m-O2Zr, V_{O}-Sc_{Zr} pair, charge +2, spin 1/2, on the O site with 3 Zr at a mean 2.09 Å, about C1 symmetry, nucleus: Zr with 7 O at 2.04 to 2.28 Å, 4.66 Å from the atom with the most spin | PBEsol on HSE06 geometries (remark: the isotropic part is numerically unsure by about 3 MHz; the isotropic part lacks core polarization) | a_iso(⁹¹Zr): -2.72 MHz
zircon (O4SiZr), H_{i}-P_{Si} pair, charge -1, spin 1/2, about C1 symmetry, nucleus: Zr with 8 O at 2.20 to 2.36 Å, with the most spin | DD-PBE0 on HSE06 geometries (remark: hardly checked against measurements for such a metal; this charge is never the stable one; much of the isotropic part may be the PAW potential's error; the isotropic part is numerically unsure by about 3 MHz; the orbital term is left out, and may be large; the isotropic part lacks core polarization) | a_iso(⁹¹Zr): 181 MHz
ordered Hf0.5Zr0.5O2 (No. 7), H_{i}-Al_{Hf} pair, polar orthorhombic phase, Hf and Zr in alternate (001) planes, charge -1, spin 1/2, about C1 symmetry, nucleus: Zr with 7 O at 2.04 to 2.31 Å, 3.55 Å from the atom with the most spin | DD-PBE0 on HSE06 geometries (remark: hardly checked against measurements for such a metal; this charge is never the stable one; much of the isotropic part may be the PAW potential's error; the isotropic part is numerically unsure by about 3 MHz; the orbital term is left out, and may be large; the isotropic part lacks core polarization) | a_iso(⁹¹Zr): -7.53 MHz